monoclinic CrTi$_2$HfN$_4$ (Cm, monoclinic) by PBEsol+DMFT -> max. long-lived d moment (PM state) 0.765 μ_B, max. instantaneous d moment 1.840 μ_B, quasiparticle mass enhancement 2.123